First-principles data

ZnBeO2 (I-42d) was studied in r²SCAN+rVV10, where its mass per unit volume equals 4.96 g/cm³, its ΔE vs. competing phases equals 38 meV/atom and its energy of cohesion equals 5.12 eV atom⁻¹.

Within r²SCAN, Zr₂₁S₈ (I4/m) is found to have a mass per unit volume of 6.28 g/cm³, a ΔE vs. competing phases of 12 meV/atom, an energy of cohesion of 5.96 eV atom⁻¹ and a Fermi-level density of states of 0.72 per eV per atom.